DFT results

crystal & space group & case & measured & functional & remark & result \\
\hline
hexagonal Ba$_5$Ga$_5$Ge & P-6m2 & - & - & PET-OMAD-S (machine-learned potential) & - & formation energy -0.48 eV/atom \\
monoclinic Hf$_4$In$_5$Pt$_2$ & P2/m & biaxial ε$_∥$ = -2.25%, (001) plane & - & AM05 & - & density of states within about 0.4 eV of the Fermi level 0.542 states/eV per atom \\
KNi2Te2 & I4/mmm & - & - & HSE06 hybrid DFT & doubtful: it relaxed to a cell whose proportions differ from the given one's by over 8% & theoretical band gap 0.00 eV \\
orthorhombic S$_2$Sc$_4$Te & Cmcm & - & - & r2SCAN meta-GGA & - & lattice constant a 3.751 Å; lattice constant b 12.24 Å; lattice constant c 12.49 Å; density 4.305 g/cm³; mean distance to the nearest neighbour 2.567 Å; shortest distance from Sc to its first shell of neighbours 2.486 Å \\
monoclinic InSe & C2/m & - & InSe (layered): smallest direct gap 1.42 eV (optical) & DFT-LDA & - & theoretical smallest direct gap 1.087 eV \\
tetragonal BTa$_2$ & I4/mcm & - & - & r2SCAN-L & - & reflectance at 589 nm 50.53 %; refractive index at 589 nm 3.916; extinction coefficient at 589 nm 2.739; refractive index at 193 nm 2.489; extinction coefficient at 193 nm 2.108 \\
rhombohedral S$_5$SrY$_4$ & R-3m & - & - & DFT (PBEsol) & - & volume 21.3 Å³/atom \\
orthorhombic ordered Mg$_{0.25}$Cd$_{0.75}$O & Pmmm & biaxial ε$_∥$ = -1.5%, (001) plane & - & HSE06 hybrid DFT & - & longest distance from Cd to its first shell of neighbours 2.439 Å; strain normal to the (001) plane 1.403 % \\
GeSe2 & P41212 & - & - & DFT (PBEsol) & - & volume 26.1 Å³/atom \\
tetragonal La$_2$NP & P4/nmm & external pressure of 2 GPa & - & TM & - & volume 23.1 Å³/atom \\
tetragonal FeMgPd$_6$ & I4mm & - & - & r2SCAN meta-GGA & - & net magnetic moment 0.61 μB/atom \\
MnCoCd2 & P4/mmm & - & - & DFT (PBEsol) & - & bulk modulus 111 GPa \\
monoclinic CoNi$_8$Pt$_2$ & C2/m & biaxially strained by +1% in the (010) plane, cell otherwise fixed & - & HSE06 hybrid DFT & - & net magnetic moment 0.88 μB/atom \\
CuSiO3 & Pmma & -0.8% biaxial strain in the (001) plane & - & AM05+SOC & not the ground state & largest spin moment on one atom 0.625 μB; largest orbital moment on one atom, in size 0.067 μB \\
trigonal Cd$_5$SSe$_5$Zn & P3m1 & biaxially strained by -3% in the (0001) plane, cell otherwise fixed & - & HSE06 hybrid DFT & - & theoretical band gap 1.59 eV \\
cubic NiTa & Pm-3m & - & - & SG4 & - & volume 14.1 Å³/atom \\